compound; system; theory; remark; Franck–Condon level for -1 → 0 above the valence band top of 4H-SiC [eV]; E(q = 0, geometry of q = -1) − E(q = 0, relaxed geometry) [eV]; configuration coordinate displacement ΔQ for the 0/-1 transition [amu^½ Å]
Si substituting for C close to the interface between SiO2 and 4H-SiC(11-20); 0.5 Å past interface 1 into 4H-SiC, position bonded to 4 silicon atoms; HSE; "one site in one model; a metastable level; includes a wider rearrangement of the stack; involves a charge that breaks a bond of the interface's own; this method missed its lab check; includes rebonding"; 1.64; 1.39; 13.5